{"compound": "O_i near the o-Hf0.5Zr0.5O2(100)/a-SiO2 interface", "system": "0.4 Å into the orthorhombic Hf0.5Zr0.5O2 from interface 1, bonded to 1 Hf + 2 O at charge +2, bonded to 1 Hf + 1 Si + 1 Zr at charge -2", "method": "DFT-r2SCAN", "remark": "one site in one model; its depth differs with its charge; the same calculation in HSE06 missed its lab check", "(+2/+1) charge transition level above the VBM of orthorhombic Hf0.5Zr0.5O2 [eV]": 0.55}